Simulation summary

[drift-diffusion with the PBEsol barrier (HSE06 oxide band edges)] TiN/HfO2 (1.8 nm)/SiO2 (0.75 nm) with 1 Al and 1 Y in the cap plane: V_GS(th) = -0.174 V, sheet carrier concentration in the channel = 13.5 10¹²/cm²
[VASP (PBE)] TiC on a 1.8 nm/0.7 nm HfO2/SiO2 gate dielectric (3 O-plane N, 4 contact-plane Al): V_GS(th) = -0.0492 V, sheet carrier concentration in the channel = 12.0 10¹²/cm², metal gate EWF = 4.16 eV